Q: What does r2SCAN meta-GGA give for a (010) slab of CdGeN2 in No. 33 (film thickness 13.7 Å)?
A: The specific surface energy is 1.62 J/m^2.